Simulation summary

## gas-phase dissociative electron attachment e⁻ + ZnH(OEt) → ZnH + OEt⁻
CCSD(T)//ωB97X-D3(BJ) results
remark: not checked against measurements
minimum energy thermochemically required for the reaction at 0 K: 2.28 eV

## the gas-phase dissociative ionization e⁻ + BClBr2 → BBr2⁺ + Cl + 2 e⁻
r2SCAN-D4//ωB97X-D3(BJ) results
remark: not checked against measurements
minimum energy thermochemically required for the reaction at 0 K: 12.14 eV

## gas-phase ion-pair formation e⁻ + allyl → CH2CHCH⁺ (rearranged) + H⁻ + e⁻, parent molecule: allyl radical
r2SCAN-D4//ωB97X-D3(BJ) results
remark: not checked against measurements
minimum energy thermochemically required for the reaction at 0 K: 11.19 eV

## gas-phase dissociative electron attachment e⁻ + GaCl2(OMe) → GaCl2⁻ + OCH3
r2SCAN-D4//ωB97X-D3(BJ) results
remark: not checked against measurements
minimum energy thermochemically required for the reaction at 0 K: 0.46 eV

## gas-phase ion-pair formation e⁻ + AlCl3(thf) → AlCl3⁻ + THF⁺ + e⁻, thf: tetrahydrofuran
B2GP-PLYP-D3(BJ)//ωB97X-D3(BJ) results
remark: not checked against measurements
minimum energy thermochemically required for the reaction at 0 K: 9.65 eV

## gas-phase dissociative electron attachment e⁻ + Cu(OiPr) → Cu + OiPr⁻
CCSD(T)//ωB97X-D3(BJ) results
remark: not checked against measurements
minimum energy thermochemically required for the reaction at 0 K: 1.07 eV

## polar dissociation of an isolated CH3I molecule to CH3⁺ and I⁻ by electron impact
r2SCAN-D4//ωB97X-D3(BJ) results
remark: not checked against measurements
minimum energy thermochemically required for the reaction at 0 K: 9.36 eV

## the gas-phase ion-pair formation e⁻ + AlMe2(OH) → AlMe2⁺ + OH⁻ + e⁻
CCSD(T)//ωB97X-D3(BJ) results
remark: not checked against measurements
minimum energy thermochemically required for the reaction at 0 K: 10.05 eV